First-principles data

When Ga4BAs3Sb2 (space group R3m) is calculated with HSE06 (remark: doubtful: it includes the strain energy of another functional's geometry), the formation enthalpy is -0.19 eV atom⁻¹.
When Cr substituting for Mg in antifluorite Mg2Ge (space group Fm-3m) (1 in 32) is calculated with LDA, the net spin magnetic moment per cell is 4.002 μ_B and the maximum atom-resolved spin moment is 3.565 μ_B.